Calculations on the (001) TiAsTe surface (space group Immm, No. 71) (slab: large) with the study of adsorption in BEEF-vdW (on RPBE's structures) yield a standard deviation of the sulfur adsorption energy over the BEEF-vdW ensemble of 0.22 eV.
Calculations on CaPt<sub>2</sub>Zn<sub>2</sub> (space group I4/mmm, No. 139) with r2SCAN+rVV10 yield an atomic volume of 18.3 Å3/atom.
With r²SCAN, we obtain for YTh4 (space group Immm) (remark: 55% if the elements aren't told apart) a relative area of the most exposed facet family in the Wulff construction of 31 %.
Calculations on the (130) Ta<sub>3</sub>AlC surface (space group Cmcm, No. 63) with PBEsol yield a work function Φ of 4.56 eV.
With r2SCAN+rVV10, we obtain for NaTlS<sub>3</sub> (space group Cm, No. 8) a formation energy from the elements of -0.51 eV per atom.
With r²SCAN, we obtain for Ba<sub>16</sub>Al<sub>31</sub>AsO<sub>64</sub> (space group P1, No. 1) a volumetric mass density of 4.12 g/cm3, an energy relative to competing phases of 15 meV atom⁻¹ and an atomization energy per atom of 6.21 eV per atom.
Calculations on La<sub>7</sub>InAl<sub>7</sub>HfO<sub>24</sub> (space group Cm, No. 8) with r2SCANh yield a net magnetization of 0.00 Bohr magnetons per atom.
With r²SCAN, we obtain for the (100) Zr<sub>2</sub>CoCuSn<sub>2</sub> surface (space group I-42d, No. 122) a non-dissociative CH<sub>4</sub> adsorption energy with the r2SCAN functional of -0.42 eV.